Computed values

Within r²SCAN, an O atom (bonded to 3 In and 1 Ga; 3.26 Å from the defect) at interstitial H (charge +1; as a hydroxyl; nearest metals Zn at 2.5 Å, Zn at 2.5 Å, In at 2.6 Å, In at 2.8 Å and In at 3.1 Å) in amorphous InGaZnO4 (remark: not checked against measurements; a learned potential made the glass; includes a lasting rearrangement of the glass; without the cell's charged background, about 0.2 eV higher per unit of positive charge; with the core hole its sign may differ) is found to have an initial-state O 1s binding-energy shift (relative to its element's mean in the defect-free film) of 0.47 eV and an initial-state O 1s binding-energy shift (relative to the same atom without the defect) of 0.36 eV.